DFT results

When an O atom (in C10H14CuO4; bonded to C, and to Cu of the surface; one of 2 alike) of the adsorbed product of the step Cu(acac)2 → Cu(acac)* + acac* on adsorbate-free Cu(111) (adsorbed at a surface density of 1.14 × 10¹⁴ per cm²) is calculated with r2SCAN on r2SCAN+rVV10 geometries (remark: the product may have lower forms), the Bader charge of O (ground state) is -1.21 e, the Bader charge of O (with the core hole, counting its charge) is -0.76 e and the adsorbate's gain of Bader electrons with the core hole (which overstates the charge transfer) is 0.62.

When the reaction O-VO(OiPr)2* + H2O + H2O → O-VO(OH)(OiPr)* + iPrOH + H2O (co-reactant's ligand exchange; following O-H* + VO(OiPr)3 → O-VO(OiPr)2* + iPrOH; the grafted V is bonded to one O of the surface) on hydroxylated (101) surface of α-cristobalite SiO2, 4.9 OH nm⁻², all single silanols (1.63 nm² surface cell) is calculated with r2SCAN+rVV10, the lower bound on the transition state's imaginary frequency is 306 cm-1.

When phosphorus trapped by the silicon vacancy in TaSi2 (tantalum disilicide) in P6_222 (P coordination: 5 Ta + 7 Si, vacancy E_f included, P ref.: PH3 with H2 evolved, Si ref.: pure element) is calculated with r2SCAN+rVV10 on rescaled r2SCAN geometries (remark: not checked against measurements), the solution energy (without zero-point energy) is -0.10 eV and the solution energy (with zero-point energy from r2SCAN) is -0.29 eV.

When off-center Cl on the Y site in YSi (yttrium monosilicide) in Cmcm is calculated with r²SCAN, the relaxation volume (192-site supercell) is 7.8 Å³, the distance from the defect atom to the nearest Y atom is 2.72 Å and the displacement of the Cl defect atom from the center of its site is 1.33 Å.